Computed values

CuIn4AlS8 (P-42m) | HSE | theoretical minimum direct band gap 1.789 eV
Mg2SiO4 (I-42d) | GGA-PBEsol | static relative permittivity 9.5; vs experiment: Mg2SiO4 (forsterite, Pnma): static permittivity = 6.5
CdHgZn2S4 (Amm2) | optB88-vdW | theoretical minimum direct band gap 0.787 eV
Al4 As2 P1 Sb1 (R3m), +3% uniaxial strain along [0001] | r²SCAN | lowest zone-centre optic mode frequency (negative when imaginary) 54.25 cm-1 | average lattice thermal conductivity at 300 K 34.29 W/(m K) | in-plane (⊥ c) lattice thermal conductivity at 300 K 41.39 W/(m K) | orientation-averaged phonon thermal conductivity at 300 K for isotopically pure material 34.66 W/(m K)